When triclinic C12H8CoN8 (P-1, no. 2) is calculated with r2SCAN+rVV10, the mean Bader charge (Co) is 1.34 e, the mean Bader charge (C) is 0.17 e, the mean Bader charge (N) is -0.52 e and the mean Bader charge (H) is 0.10 e.

When tetragonal Ga2 Sr1 Zn2 (I4/mmm, no. 139) is calculated with r²SCAN, the mean Bader charge (Sr) is 1.36 e, the mean Bader charge (Zn) is -0.15 e and the mean Bader charge (Ga) is -0.53 e.